| Crystal | Space group | System | Method | Lowest zone-center optical phonon frequency (negative if imaginary) [1/cm] |
|---|---|---|---|---|
| IrS2 | P42/mnm | - | HSE06 | -87.03 |
| ZrCuGa2 | P4/mmm | at 1.5 GPa | HISS | 96.78 |